Calculated properties

RbCuF3, (100) film, about 12 Å thick, with H for the outermost F | DFT (LDA) | total magnetic moment per atom 0.0 μB/atom
HfZr7N8 (C2/m, No. 12), Se_N defect (site 4 of 4), 1 in 24 | optB88-vdW | electronic density of states near the Fermi level (within about 0.4 eV) 0.339 states/eV per atom